Calculated properties

When the CH3N(CH3)CH2C(CH2)O* + O* → CH3N(CH3)CHC(CH2)O* + OH* step on the (111) surface of Cu is calculated with harmonic transition-state theory on optB88-vdW//rev-vdW-DF2 (remark: the same calculation in rev-vdW-DF2 missed its lab check on barriers), the log10 of the forward rate constant in s⁻¹ (200 °C, per site at unit coverages) is 7.0, the log10 of the forward rate constant in s⁻¹ (300 °C, per site at unit coverages) is 8.1, the log10 of the forward rate constant in s⁻¹ (400 °C, per site at unit coverages) is 8.9 and the log10 of the backward rate constant in s⁻¹ (300 °C, per site at unit coverages) is 5.3.

When CH3CCHCCH2(ads) → CH3CCH(ads) + CH2C(ads) on mixed-terminated (Al/Rh) RhAl(110) is calculated with harmonic transition-state theory on rev-vdW-DF2 (remark: this method missed its lab check on barriers; the barrier may be too low, as DFT didn't follow the whole path), the log10 of the forward rate constant in s⁻¹ (200 °C) is 0.7, the log10 of the forward rate constant in s⁻¹ (300 °C) is 2.9, the log10 of the forward rate constant in s⁻¹ (400 °C) is 4.5 and the log10 of the backward rate constant in s⁻¹ (300 °C, per site at unit coverages) is 3.6.

When the reaction CH3CH(CH2)NC* + O* → CH3C(CH2)NC* + OH* on Ni(111) is calculated with harmonic transition-state theory on rev-vdW-DF2 (remark: this method missed its lab check on barriers), the log10 of the forward rate constant in s⁻¹ (200 °C, per site at unit coverages) is 4.2, the log10 of the forward rate constant in s⁻¹ (300 °C, per site at unit coverages) is 5.7, the log10 of the forward rate constant in s⁻¹ (400 °C, per site at unit coverages) is 6.7 and the log10 of the backward rate constant in s⁻¹ (300 °C, per site at unit coverages) is 4.7.

We ran harmonic transition-state theory on optB88-vdW//rev-vdW-DF2 on the reaction Ru(cymene)(tmm)* → Ru(cymene)* + tmm* on Ru(0001) precovered with 10.1 H per nm² (1.59 nm² cell, cymene: p-cymene, tmm: trimethylenemethane) (remark: the same calculation in rev-vdW-DF2 missed its lab check on clean surfaces' barriers; the search may have missed a lower arrangement of the layer; the path may rise further; only an estimate, as no saddle converged; may be too fast, as any rise to the separated fragments isn't counted) and found that its log10 of the forward rate constant in s⁻¹ (200 °C) is 11.5, its log10 of the forward rate constant in s⁻¹ (300 °C) is 11.7 and its log10 of the forward rate constant in s⁻¹ (400 °C) is 11.9.

We ran harmonic transition-state theory on RPBE//rev-vdW-DF2 on the reaction SiF2I* → SiFI* + F* on Ru/Si-terminated CsCl-type RuSi(110) and found that its log10 of the forward rate constant in s⁻¹ (200 °C) is -0.5, its log10 of the forward rate constant in s⁻¹ (300 °C) is 1.9, its log10 of the forward rate constant in s⁻¹ (400 °C) is 3.5 and its log10 of the backward rate constant in s⁻¹ (300 °C, per site at unit coverages) is 9.4.

We ran harmonic transition-state theory on optB88-vdW//rev-vdW-DF2 on the reaction AlCpI2* → AlCpI* + I* on Al/Ir-terminated IrAl(110) (remark: the same calculation in rev-vdW-DF2 missed its lab check on barriers; no saddle was found on the path) and found that its log10 of the forward rate constant in s⁻¹ (200 °C) is 10.2, its log10 of the forward rate constant in s⁻¹ (300 °C) is 10.9, its log10 of the forward rate constant in s⁻¹ (400 °C) is 11.3, its log10 of the backward rate constant in s⁻¹ (300 °C, per site at unit coverages) is 7.7 and its log10 of the reaction probability per collision from the gas (300 °C) is 0.0.

When the decomposition of surface-bound MoOI2 to surface-bound MoI2 and oxygen adatom on Mo(110) is calculated with harmonic transition-state theory on optB88-vdW//rev-vdW-DF2 (remark: the same calculation in rev-vdW-DF2 missed its lab check on barriers; the saddle has no imaginary mode on a rigid slab), the log10 of the forward rate constant in s⁻¹ (200 °C) is 10.9, the log10 of the forward rate constant in s⁻¹ (300 °C) is 11.2 and the log10 of the forward rate constant in s⁻¹ (400 °C) is 11.4.

When the reaction AlH3Br* → AlH3* + Br* on Al-terminated Al3Ta(110) is calculated with harmonic transition-state theory on optB88-vdW//rev-vdW-DF2 (remark: the same calculation in rev-vdW-DF2 missed its lab check on barriers), the log10 of the forward rate constant in s⁻¹ (200 °C) is 11.8, the log10 of the forward rate constant in s⁻¹ (300 °C) is 12.0, the log10 of the forward rate constant in s⁻¹ (400 °C) is 12.2 and the log10 of the backward rate constant in s⁻¹ (300 °C, per site at unit coverages) is 10.8.

When the surface reaction MoNCl2(ads) → MoNCl(ads) + Cl(ads) on the Mo/N-terminated (001) plane of β-Mo2N is calculated with harmonic transition-state theory on RPBE//rev-vdW-DF2, the log10 of the forward rate constant in s⁻¹ (200 °C) is 8.2, the log10 of the forward rate constant in s⁻¹ (300 °C) is 9.0, the log10 of the forward rate constant in s⁻¹ (400 °C) is 9.6 and the log10 of the backward rate constant in s⁻¹ (300 °C, per site at unit coverages) is 7.3.

We ran harmonic transition-state theory on rev-vdW-DF2 on splitting of Ir(CH2CHCH2)(CO)2* into co-products Ir(CH2CHCH2)(CO)* and CO* on the (111) face of iridium (remark: this method missed its lab check on barriers) and found that its log10 of the forward rate constant in s⁻¹ (200 °C) is 10.2, its log10 of the forward rate constant in s⁻¹ (300 °C) is 10.7, its log10 of the forward rate constant in s⁻¹ (400 °C) is 11.1 and its log10 of the backward rate constant in s⁻¹ (300 °C, per site at unit coverages) is 7.5.

We ran harmonic transition-state theory on r²SCAN+rVV10//rev-vdW-DF2 on SiHCl3* dissociation into SiCl3* and H* on the Si-terminated (112) surface of tetragonal MoSi2 with 12.1 preadsorbed O atoms per nm² (in-plane cell area 1.24 nm²) (remark: the same calculation in rev-vdW-DF2 missed its lab check on clean surfaces' barriers; the surface itself rearranges; the layer has a lower arrangement that the search missed; may include a further rebuilding of the surface; only an estimate, as no saddle converged) and found that its log10 of the forward rate constant in s⁻¹ (200 °C) is 2.5, its log10 of the forward rate constant in s⁻¹ (300 °C) is 4.1 and its log10 of the forward rate constant in s⁻¹ (400 °C) is 5.3.

We ran harmonic transition-state theory on rev-vdW-DF2 on the reaction Ru(chd)* → Ru* + chd* on Al-terminated RuAl(100) precovered with 9.3 Al per nm² (1.07 nm² cell, chd: 1,3-cyclohexadiene) (remark: this method missed its lab check on clean surfaces' barriers; only an estimate, as no saddle converged) and found that its log10 of the forward rate constant in s⁻¹ (200 °C) is -7.4, its log10 of the forward rate constant in s⁻¹ (300 °C) is -3.7, its log10 of the forward rate constant in s⁻¹ (400 °C) is -1.1 and its log10 of the backward rate constant in s⁻¹ (300 °C, per site at unit coverages) is 3.1.